An O atom (bonded to 4 In; 3.55 Å from the defect) at an O vacancy holding one H (charge -1; as H on metal; the missing O was bonded to 2 In and 1 Zn; nearest metals In at 1.6 Å, In at 1.8 Å, Zn at 2.2 Å, Zn at 2.6 Å and In at 3.4 Å) in amorphous InGaZnO4 of low density (5.24 g/cm³) was studied in r²SCAN (remark: such values missed their lab check; a learned potential made the glass; metals trap two of the electrons, and in HSE06 such forms are almost never as stable as charge +1), where its ¹⁷O quadrupole coupling C_Q (eQV_zz/h) equals 2.52 MHz and its quadrupole asymmetry parameter η equals 0.28.
An O atom (bonded to 3 In and 1 Zn; 3.82 Å from the defect) at an O vacancy (charge +2; the missing O was bonded to 1 In and 2 Ga; nearest metals In at 2.0 Å, Ga at 2.6 Å, Ga at 2.7 Å, Zn at 3.1 Å and Zn at 3.3 Å) in amorphous multicomponent oxide with In, Ga and Zn cations in a mole ratio of 2:1:1 was studied in HSE06 on r2SCAN geometries (remark: such values missed their lab check; a learned potential made the glass; the sign means little, as η is near 1), where its ¹⁷O quadrupole coupling C_Q (eQV_zz/h) equals 2.67 MHz.
An O atom (bonded to 2 Ga and 1 Zn; 3.81 Å from the defect) at interstitial H (charge -1; as a hydroxyl; nearest metals Ga at 2.6 Å, Zn at 2.7 Å, Ga at 3.1 Å, Ga at 3.2 Å and Ga at 3.3 Å) in non-crystalline Ga-Zn oxide of metal composition Ga:Zn = 5:1 was studied in HSE06 on r2SCAN geometries (remark: such values missed their lab check; a learned potential made the glass; metals trap two of the electrons, and in HSE06 such forms are almost never as stable as charge +1; includes a lasting rearrangement of the glass), where its ¹⁷O quadrupole coupling C_Q (eQV_zz/h) equals 5.61 MHz.